compound, system, theory, remark, result
clean InAs(110), "reaction As2(g) → As2* (adsorption of a growth species), 1.57 nm² cell", HSE06-D3(BJ)//r2SCAN+rVV10, not checked against measurements; includes a rearrangement of the surface, adsorption energy E_ads (negative if bound) -1.64 eV
clean GaAs(111)A-2×2, "reaction Sb2(g) → Sb2* (adsorption of a growth species), 1.66 nm² cell", r2SCAN+rVV10, not checked against measurements, adsorption energy E_ads (negative if bound) -1.65 eV
one NO molecule on free-standing graphene with a six-atom hole (one ring) whose 6 rim atoms are replaced by N, -, rev-vdW-DF2 on r2SCAN+rVV10 geometries, r2SCAN+rVV10 missed its lab check on the few such cases measured; may not be converged, physical adsorption energy (negative = energetically favorable) -0.500 eV
clean AlAs(001) with the β form of the centred (4×4) reconstruction, "reaction InCl(g) → InCl* (adsorption of a growth species), 1.28 nm² cell", HSE06-D3(BJ)//r2SCAN+rVV10, not checked against measurements; a bond of the slab itself opens, adsorption energy (negative if bound) -1.26 eV
one Ar atom on free-standing pristine monolayer 1H-WSe2, -, HSE06-D3(BJ) on r2SCAN+rVV10 geometries, r2SCAN+rVV10 missed its lab check on the few such cases measured, physical adsorption energy (negative = energetically favorable) -0.123 eV